tetragonal V2MoO6 [P42/mnm, tetragonal] | r²SCANh | energy of formation -2.50 eV/atom
tetragonal CoAl2Se4 [I-4, tetragonal] | r²SCAN+rVV10 | energy of formation -0.80 eV/atom